Calculated properties

NH2/H-terminated Si(100)-(2×1) (one of each per dimer, all NH2 on the same side of the dimer row), surface Si atom (bonded to H and 2 Si, and to F of the adsorbate; 1.6 Å below the adsorbate-free surface's top heavy atom) beside reacted SF6 (split into F4S (with no bond to the surface) and 2 × F (on Si)), coverage 0.85 per nm² / r2SCAN+rVV10 (remark: other products may be lower) / bond distance R(Si–H) 1.50 Å / d_Si-Si 2.35 Å / silicon–fluorine bond distance to the adsorbate 1.61 Å